Computed values

crystal  case  functional  remark  result
aqueous conversion of [Cd(HPO4)(H2O)5] (distorted octahedral, singlet, ligand bound by 1 phosphoryl O, protonated at phosphoryl O) to [Cd(HPO4)(H2O)6] (capped trigonal prismatic, singlet, ligand bound by 1 phosphoryl OH, protonated at coordinated phosphoryl O)  balanced by liquid water; ligand, in any protonation state: phosphate  r²SCAN-D4/SMD//B3LYP-D4 with no outer waters  not checked against measurements  standard free energy change ΔG° at 25 °C 12.5 kJ/mol
isolated slab with 5 metal-atom layers built from bulk ferroelectric Pca21 HfO$_2$ in the (111) orientation  polar axis ∥ c, biaxial strain ε = -3%, 1 × (OH⁻ on the +P face, H⁺ on the −P face) added per 42 Å² surface cell  PBEsol on r²SCAN+rVV10 geometries  not checked against measurements  surface energy σ (mean of both faces, relative to the equally strained crystal and free H2O at 0 K) 0.80 J m⁻²; energy relative to the bulk monoclinic (P21/c) phase without strain and free H2O at 0 K 354.3 meV per cation; relative energy of the identically strained bulk counterpart (unstrained monoclinic P21/c bulk taken as zero) 143.3 meV per cation